r2SCAN meta-GGA run on Hf4S4TeSe3, sheet (remark: doubtful: it includes the strain energy of another functional's geometry) finished: mixing enthalpy ΔH_mix with respect to HfSTe and HfSSe in the same 2D structure = -1.085 meV/atom